{"formula": "CoSi4", "sg": "R-3m", "xc": "DFT (r2SCAN)", "volume [Å³ per atom]": 15.0}
{"formula": "Bi2Th", "sg": "P4/nmm", "xc": "r²SCAN+rVV10", "net magnetic moment [μB per atom]": 0.00}
{"formula": "TaHf3Mg5La7O24", "sg": "P1", "xc": "revTPSS", "net magnetic moment [μB per atom]": 0.00}
{"formula": "Ga3Cs3Te2S4", "sg": "C2/c", "xc": "r²SCAN+rVV10", "net magnetic moment [μB per atom]": 0.00}
{"formula": "Cd23PtSe24", "sg": "Cm", "xc": "hybrid DFT (HSE06)", "net magnetic moment [μB per atom]": 0.00}
{"formula": "Cu18Au6InTe", "sg": "Amm2", "xc": "DFT (r2SCAN)", "formation energy [eV per atom]": -0.03}
{"formula": "Co8Ge", "sg": "Pmmn", "xc": "DFT (r2SCAN)", "density [g/cm³]": 8.99, "energy above competing phases [meV/atom]": 53, "cohesive energy [eV/atom]": 4.60, "states at Fermi level [per eV per atom]": 0.72}
{"formula": "Nb7Mn3O14", "sg": "Cmcm", "xc": "DFT (r2SCAN)", "bulk modulus [GPa]": 153}
{"formula": "ThCo2KN2", "sg": "P4_2/mcm", "xc": "DFT (r2SCAN)", "remark": "the magnetic order is undecided", "largest atomic moment [μB]": 1.56, "magnetisation [T]": 0.36, "size of the spin polarisation at Fermi level [%]": 85, "lead of parallel spins over the best other order [meV per magnetic atom]": 2}
{"formula": "Hf4LaCa3O12", "sg": "Pm", "case": "(10-1)-oriented surface", "xc": "DFT (r2SCAN)", "surface energy [J/m²]": 1.13}
{"formula": "Sr11P6O2", "sg": "P-4m2", "xc": "DFT (r2SCAN)", "density [g/cm³]": 3.67, "cohesive energy [eV/atom]": 4.00}
{"formula": "BiBaTlTeO6", "sg": "F-43m", "xc": "r²SCAN+rVV10", "calculated band gap [eV]": 1.96}